Simulation summary

We ran r2SCAN+rVV10 on triclinic C₂₆H₂₄CdF₂N₈O₁₀ (space group P1̄) and found that its field gradient Vzz (Cd) is -10.0 ×10²¹ V/m², its field gradient's asymmetry (Cd) is 0.56, its field gradient Vzz (F) is 28.7 ×10²¹ V/m² and its field gradient's asymmetry (F) is 0.07.
We ran r2SCAN+rVV10 on trigonal molybdenum sulfide selenide (space group P3̄m1) and found that its mean electron effective mass is 0.68 m_e.
We ran DFT (r2SCAN) on cubic Ir1 Mn1 Pd6 (space group Fm3̄m) and found that its interband ε2 (0.5 eV) is 158, its interband ε2 (0.75 eV) is 61, its interband ε2 (1 eV) is 35, its interband ε2 (1.25 eV) is 27, its interband ε2 (1.5 eV) is 20 and its interband ε2 (2 eV) is 15.
We ran r2SCAN + spin-orbit coupling on orthorhombic Ca2 O4 Pt1 (space group Pbca) and found that its valence spin splitting is 0.00 meV, its valence spin splitting coefficient α is 0.00 eV Å, its conduction spin splitting is 0.00 meV and its conduction spin splitting coefficient α is 0.00 eV Å.